DFT results

1. Zr₃InB (space group Pm3̄m), V_B[0] center, 35-atom supercell, referenced to the pure elements: PBEsol formation energy E_f 1.5 eV
2. Nb3SiN (space group Cmcm), neutral B interstitial, 30-atom cell, from the pure elements: HSE06 (remark: doubtful: it includes the strain energy of another functional's geometry) formation energy E_f 2.0 eV
3. ordered In₀.₅Ga₀.₅P₀.₅Sb₀.₅ (space group Pmm2), In_Sb[0] center (next to 4 In), 32-atom supercell, referenced to the pure elements: r²SCAN+SOC (remark: doubtful: it includes the strain energy of another functional's geometry) formation energy E_f 1.0 eV
4. Ru₃IrCu₂Al₆ (space group P4/mmm), V_Ru[0] center (14-fold site), 48-atom supercell, referenced to the pure elements: r²SCAN+rVV10 formation energy E_f 1.7 eV
5. tetragonal GeP, P_Ge[0] center, supercell of 32 atoms, under phosphorus-rich conditions: r²SCAN formation energy E_f 0.4 eV
6. ScAu₄Zn₂Al (space group R3̄m), V_Sc[0] center, 32-atom supercell, referenced to the pure elements: PBEsol formation energy E_f 2.6 eV
7. Y₂HfPt₃Si₄ (space group P4̄m2), V_Pt[0] center (8-fold site), 30-atom supercell, referenced to the pure elements: PBEsol formation energy E_f 3.5 eV
8. HfNb₃V₂N₆ (space group P3m1), Vac_V[0] center (site 1 of 2), 48-atom supercell, referenced to the pure elements: rMS-RPBEl (remark: doubtful: it includes the strain energy of another functional's geometry) formation energy E_f 3.1 eV